* hexagonal Ca₂Si (P6₃/mmc): DFT (r2SCAN) magnetic moment per atom 0.00 μ_B/atom